Computed values

compound, case, functional, remark, result
amorphous InGaZnO₄, "O atom (bonded to 1 Ga and 2 Zn at 1.83 to 1.92 Å), defect-free, melt-quenched sample 3", r2SCAN with semicore states, such values missed their lab check; a learned potential made the glass, quadrupole coupling C_Q of ¹⁷O 5.84 MHz
"SiMe4 adsorbed on fluorinated α-Al2O3(0001), with 15.3 bridging F per nm²", "coverage 0.73 per nm², intact", RPBE-D3//r2SCAN+rVV10, not checked against measurements, adsorption energy (negative if bound) -0.33 eV
gaseous TiEtCl3, name: trichloro(ethyl)titanium, PBE0-D3(BJ)//ωB97X-D3(BJ), not checked against measurements, vertical ionization energy 9.94 eV; adiabatic ionization energy 9.13 eV; vertical electron affinity 1.67 eV; adiabatic electron affinity 2.18 eV; anion vertical detachment energy 2.59 eV
gaseous SrCp⁻, anion of: (cyclopentadienyl)strontium, ωB97M-V//ωB97X-D3(BJ), -, ground-state spin multiplicity 1
bare NiAl(110), "C atom (bonded to 2 H, C and Ga; C-C 1.52 Å, C-Ga 2.10 Å; one of 2 alike) of intact adsorbed GaEt3, coverage 1.08 per nm²", PBEsol ΔSCF on r2SCAN+rVV10 geometries, "its lab check passed, but had no case like this; at best metastable, as a reacted form is lower", "core-level C 1s binding energy (from the Fermi level, calibrated to one measured line) 283.46 eV"
hydrolysis of the Ge–H bond in the germanium cluster model Ge(GeH₃)₃–H in aqueous solution, "microsolvated by 3 additional waters, in pure water, direct adduct-free channel", LC-ωPBE-D3(BJ)/SMD//B3LYP-D4, this method missed its lab check, "Gibbs energy of the reactant complex relative to the separated reactants (25 °C) 17.0 kJ/mol; Gibbs energy of the transition state relative to the separated reactants (Ge-O forms, Ge-H breaks and 4 H transfers, 25 °C) 199.7 kJ/mol; Gibbs energy of the product complex relative to the separated reactants (25 °C) 22.7 kJ/mol"
cubic Laves phase Au₂Bi, at the r2SCAN equilibrium geometry, GGA-PBEsol, -, ballistic conductance per area (across the (001) plane) 0.292 ×10¹⁵ S/m²; ballistic conductance per area (across the (110) plane) 0.308 ×10¹⁵ S/m²; ballistic conductance per area (across the (111) plane) 0.307 ×10¹⁵ S/m²
a-GeO₂, "reaction Ge-O + HF → Ge-F + H-O of one molecule with one Ge-O bond, site-averaged over 3 representative bonds", r2SCAN on r2SCAN+rVV10 geometries, "barely checked against measurements; a learned potential made the glass; probably about 0.2 eV too low, to judge by coupled cluster on molecules; at some sites the attacked bond doesn't fully break", transition-state energy (relative to the free gas and the empty glass) 0.53 eV; activation barrier (from the molecule's lowest state beside the bond) 0.89 eV
Al₂O₃/SiO₂ on a (001)-oriented silicon substrate, model's 3 O atoms bonded to two Al in the amorphous Al2O3 in a stack, PBEsol on HSE06 geometries, atoms' shifts narrowly missed their lab check; one small model of the interface; includes this model's interface dipole, mean initial-state O 1s binding-energy shift (relative to the mean line inside the amorphous SiO2 on the channel's upper face) -0.80 eV; lowest initial-state O 1s binding-energy shift (relative to the mean line inside the amorphous SiO2 on the channel's upper face) -1.38 eV; highest initial-state O 1s binding-energy shift (relative to the mean line inside the amorphous SiO2 on the channel's upper face) -0.43 eV
the reaction 3 IrCl(CO)3(g) + 13/2 SiH4(g) → Ir3Si5(s) + 3/2 SiCl2(g) + 9 CO(g) + 13 H2(g), -, ωB97M(2) with measured sublimation enthalpies and rev-vdW-DF2's formation energy of the solid, the same calculation in ωB97M-V missed its lab check, reaction enthalpy at 298 K -0.39 eV
aqueous half-reaction [CrF4(H2O)2]⁻ + e⁻ ⇌ [CrF4(H2O)]²⁻ + H2O, -, ωB97M-V/SMD//B3LYP-D4 with 12 explicit outer waters, the method's mean absolute error on like measurements is 0.19 V, standard reduction potential vs SHE -1.00 V
SH⁻ + AsH₂ fragmentation channel in DEA to gaseous AsH₂(SH), -, ωB97M-V//ωB97X-D3(BJ), not checked against measurements, thermochemical threshold energy at 0 K 0.28 eV